DFT results

1. NiSb3 (Im-3): r2SCAN permittivity at 633 nm (ε1) -2.2, permittivity at 633 nm (ε2) 26